DFT results

Ba<sub>5</sub>Bi<sub>2</sub> [C2/c] by r2SCAN+rVV10 => electrons outside the atoms per formula unit 0.06